DFT results

Calculations on monoclinic CsKGeTeS₂ in #12 with r2SCAN+rVV10 yield a Cs 5p electron count per atom (filled states) of 6.0, a band center ε_5p − E_VBM of occupied Cs states of -8.04 eV, a K 3p electron count per atom (filled states) of 6.0, a band center ε_3p − E_VBM of occupied K states of -13.46 eV, a Ge 4s electron count per atom (filled states) of 1.2 and a band center ε_4s − E_VBM of occupied Ge states of -9.65 eV. Calculations on tetragonal YCo₂SiB in #107 with DFT (r2SCAN) yield a B 2p electron count per atom (filled states) of 2.6 and an occupied B 2p band center relative to the Fermi level of -3.36 eV. With DFT (r2SCAN), we obtain for orthorhombic CeNiSn in #62 a Sn 5s electron count per atom (filled states) of 1.3, an occupied Sn 5s band center relative to the Fermi level of -7.55 eV, a Sn 5p electron count per atom (filled states) of 2.9 and an occupied Sn 5p band center relative to the Fermi level of -2.36 eV. Calculations on C14H13NO4 in Pc with r2SCAN+rVV10 yield a N 2p electron count per atom (filled states) of 3.5 and a band center ε_2p − E_VBM of occupied N states of -5.79 eV. Calculations on VMnRuAl in F-43m with DFT (r2SCAN) yield a V 3d electron count per atom (filled states) of 3.8, an occupied V 3d band center relative to the Fermi level of -2.61 eV, a Mn 3d electron count per atom (filled states) of 5.9, an occupied Mn 3d band center relative to the Fermi level of -2.36 eV, a Ru 4d electron count per atom (filled states) of 7.5 and an occupied Ru 4d band center relative to the Fermi level of -3.22 eV. With DFT (r2SCAN), we obtain for Y2NbRu2 in Immm an Y 4d electron count per atom (filled states) of 1.9, an occupied Y 4d band center relative to the Fermi level of -1.96 eV, a Nb 4d electron count per atom (filled states) of 4.1, an occupied Nb 4d band center relative to the Fermi level of -2.32 eV, a Ru 4d electron count per atom (filled states) of 7.4 and an occupied Ru 4d band center relative to the Fermi level of -2.37 eV. With r2SCAN+U, we obtain for tetragonal Ba₂NdCu₃O₆ in #123 a Ba 5p electron count per atom (filled states) of 5.9, a band center ε_5p − E_VBM of occupied Ba states of -11.42 eV, a Nd 5d electron count per atom (filled states) of 1.3, a band center ε_5d − E_VBM of occupied Nd states of -3.46 eV, a Cu 3d electron count per atom (filled states) of 9.4 and a band center ε_3d − E_VBM of occupied Cu states of -3.49 eV. With DFT (r2SCAN), we obtain for hexagonal YScRh in #189 an Y 4d electron count per atom (filled states) of 2.0, an occupied Y 4d band center relative to the Fermi level of -1.94 eV, a Sc 3d electron count per atom (filled states) of 1.8, an occupied Sc 3d band center relative to the Fermi level of -1.80 eV, a Rh 4d electron count per atom (filled states) of 8.4 and an occupied Rh 4d band center relative to the Fermi level of -2.62 eV.